Computed values

W3Rh5 (space group #38), neutral Rh_W (site 3 of 3), 32-atom supercell; r2SCAN meta-GGA; density of electronic states g(E) within roughly 0.4 eV on either side of the Fermi level 0.742 states/eV per atom